crystal; space group; case; method; result
SnGe3Si8; P3m1, no. 156; -; SevenNet-l3i5 (machine-learned potential); wavenumber of the lowest-lying optical phonon at the Brillouin zone centre (negative if imaginary) 46.80 1/cm
ScPb2TaO6; Pmm2, no. 25; (001) biaxial strain, ε = +0.5%; DFT (PBEsol); "unit-cell parameter a 4.032 angstrom; b lattice parameter 8.156 angstrom; lattice parameter c 4.143 angstrom; volumetric mass density 8.971 g/cm³; mean NN distance 2.053 angstrom; minimum first-shell distance around Sc 1.987 angstrom"